First-principles data

| Compound | Space group | Theory | Remark | Lowest photon energy with direct absorption coefficient α_dir ≥ 1 μm⁻¹ [eV] | Calculated onset–gap separation (E_onset − E_gap) [eV] | Lowest photon energy with direct absorption coefficient α_dir ≥ 10 μm⁻¹ [eV] | Direct absorption coefficient at 589 nm [per μm] | Limiting efficiency of a 0.5-micrometre-thick solar cell based on the direct absorption spectrum [%] |
|---|---|---|---|---|---|---|---|---|
| Fe2O9S2 | C2/m, No. 12 | r2SCAN+U shifted to the HSE06 gap | - | 3.92 | 0.02 | 4.04 | 0.00 | 0.1 |
| C15H15Cl2N3O4 | P-1 | r2SCAN+rVV10 shifted to the HSE06 gap | - | 4.55 | 0.10 | 4.71 | 0.00 | 0.0 |
| C6H16Cl6HfN2S2 | P2_1/c, No. 14 | r2SCAN+rVV10 shifted to the HSE06 gap | - | 4.99 | 0.00 | 5.14 | 0.00 | 0.0 |
| C10H10OS | P-1 | r2SCAN+rVV10 shifted to the HSE06 gap | - | 4.81 | 0.05 | 4.95 | 0.00 | 0.0 |
| TmHo3Li4S8 | R-3m, No. 166 | r2SCAN shifted to the HSE06 gap | 4f levels left out | 3.92 | 1.03 | 3.98 | 0.00 | 0.1 |
| K3La2YS6 | C2/m | r2SCAN+rVV10 shifted to the HSE06 gap | - | 3.76 | 0.34 | 3.90 | 0.00 | 0.4 |
| Na2UO4 | Pbam | r2SCAN shifted to the HSE06 gap | - | 3.97 | 0.13 | 4.78 | 0.00 | 0.0 |
| PbNaCsCl6 | P312, No. 149 | r2SCAN+rVV10 shifted to the HSE06 gap | - | 3.22 | 0.14 | 3.46 | 0.00 | 2.7 |
| PBr3 (phosphorus(III) bromide) | Pnma, No. 62 | r2SCAN+rVV10 shifted to the HSE06 gap | - | 4.20 | 0.19 | 4.43 | 0.00 | 0.0 |
| SrP2O6 (strontium metaphosphate) | P-1, No. 2 | r2SCAN shifted to the HSE06 gap | - | 7.82 | 0.61 | 9.11 | 0.00 | 0.0 |
| K3NaFe2O8 | P-3m1 | r2SCAN+U shifted to the HSE06 gap | - | 3.51 | 0.08 | 3.57 | 0.00 | 1.3 |
| C5H10N2O7P2 | P-1 | r2SCAN+rVV10 shifted to the HSE06 gap | - | 6.17 | 0.04 | 6.35 | 0.00 | 0.0 |
| Fr2P2S6 | Immm, No. 71 | r2SCAN+rVV10 shifted to the HSE06 gap | - | 3.20 | 0.22 | 3.65 | 0.00 | 2.8 |
| RaNp(PO4)2 | C2/c | r2SCAN shifted to the HSE06 gap | - | 3.90 | 0.07 | 5.51 | 0.00 | 0.1 |
| Cs2CaCdI6 | P-3m1 | r2SCAN+rVV10 shifted to the HSE06 gap | - | 3.46 | 0.23 | 4.31 | 0.00 | 1.4 |
| AcRh(AsO4)2 | C2/m | r2SCAN shifted to the HSE06 gap | - | 4.32 | 0.96 | 4.96 | 0.00 | 0.2 |